Computed values

| Formula | System | Theory | Remark | Change in atomic-sphere s occupancy Δns (same atom, with the defect minus without) |
|---|---|---|---|---|
| amorphous In-Ga-Zn oxide (In:Ga:Zn = 2:3:1) | Ga atom (with a share of the trapped electrons; neighbours O at 1.88, 1.88 and 2.07 Å; nearest metal In at 2.72 Å; 1.45 Å from the defect) at an O vacancy (charge 0; the missing O was bonded to 2 In and 1 Ga; nearest metals Ga at 1.5 Å, In at 2.4 Å, In at 2.5 Å, Zn at 2.9 Å and Ga at 2.9 Å) | r2SCAN | a learned potential made the glass | 0.13 |
| amorphous oxide with a metal composition of In:Ga:Zn = 5:1:6 | Zn atom (with a share of the trapped electrons; neighbours O at 1.93, 2.01 and 2.09 Å; nearest metal In at 2.62 Å; 4.12 Å from the defect) at interstitial H (charge -1; as a hydroxyl; nearest metals Ga at 2.4 Å, In at 2.5 Å, Ga at 2.5 Å, Zn at 2.6 Å and Zn at 2.6 Å) | r2SCAN | a learned potential made the glass; it may ionize in a larger cell; metals trap two of the electrons, and in HSE06 such forms are almost never as stable as charge +1; includes a lasting rearrangement of the glass | 0.10 |
| amorphous Ga-Zn oxide (Ga:Zn = 5:1) | Ga atom (with a share of the trapped electrons; neighbours O at 1.85, 1.90 and 1.94 Å; nearest metal Ga at 2.41 Å; 1.57 Å from the defect) at an O vacancy (charge 0; the missing O was bonded to 2 Ga and 1 Zn; nearest metals Ga at 1.4 Å, Ga at 1.6 Å, Zn at 2.3 Å, Ga at 2.8 Å and Ga at 3.2 Å) | r2SCAN | a learned potential made the glass | 0.10 |
| amorphous oxide with a metal composition of In:Ga:Zn = 1:4:1 | Zn atom (with a share of the trapped electrons; neighbours O at 1.89, 1.95 and 2.09 Å; nearest metal In at 2.61 Å; 3.49 Å from the defect) at interstitial H (charge -1; as a hydroxyl; nearest metals Ga at 2.3 Å, Ga at 2.5 Å, Ga at 2.5 Å, Ga at 2.9 Å and In at 3.3 Å) | r2SCAN | a learned potential made the glass; metals trap two of the electrons, and in HSE06 such forms are almost never as stable as charge +1; includes a lasting rearrangement of the glass | 0.07 |
| amorphous oxide with a metal composition of In:Ga:Zn = 3:2:1 | In atom (with a share of the trapped electrons; neighbours O at 2.10, 2.15, 2.20 and 2.30 Å; nearest metal In at 2.84 Å; 2.21 Å from the defect) at an O vacancy holding one H (charge -1; as H on metal; the missing O was bonded to 1 In, 1 Ga and 1 Zn; nearest metals Zn at 1.9 Å, Ga at 1.9 Å, In at 2.2 Å, Ga at 3.2 Å and In at 3.7 Å) | r2SCAN | a learned potential made the glass; metals trap two of the electrons, and in HSE06 such forms are almost never as stable as charge +1 | 0.12 |
| amorphous InGaO_x (In/Ga = 2/1) | In atom (with a share of the trapped electrons; neighbours O at 2.14, 2.19, 2.30, 2.31 and 2.33 Å; nearest metal Ga at 2.73 Å; 1.95 Å from the defect) at an O vacancy holding one H (charge -1; as H on metal; the missing O was bonded to 2 In and 1 Ga; nearest metals Ga at 1.6 Å, In at 1.9 Å, In at 2.4 Å, In at 3.1 Å and Ga at 3.1 Å) | r2SCAN | a learned potential made the glass; metals trap two of the electrons, and in HSE06 such forms are almost never as stable as charge +1 | 0.08 |
| amorphous In-Zn oxide (In:Zn = 1:5) | Zn atom (with a share of the trapped electrons; neighbours O at 1.97, 2.00 and 2.07 Å; nearest metal Zn at 2.51 Å; 1.81 Å from the defect) at an O vacancy (charge 0; the missing O was bonded to 4 Zn; nearest metals Zn at 1.6 Å, Zn at 1.8 Å, Zn at 1.8 Å, Zn at 2.2 Å and Zn at 2.7 Å) | r2SCAN | a learned potential made the glass; it may ionize in a larger cell | 0.06 |
| amorphous In-Zn oxide (In:Zn = 1:2) | Zn atom (with a share of the trapped electrons; neighbours O at 1.96, 2.02 and 2.06 Å; nearest metal Zn at 2.46 Å; 1.78 Å from the defect) at an O vacancy holding one H (charge -1; as H on metal; the missing O was bonded to 5 Zn; nearest metals Zn at 1.8 Å, Zn at 1.9 Å, Zn at 2.1 Å, Zn at 2.2 Å and Zn at 2.3 Å) | r2SCAN | a learned potential made the glass; it may ionize in a larger cell; metals trap two of the electrons, and in HSE06 such forms are almost never as stable as charge +1 | 0.06 |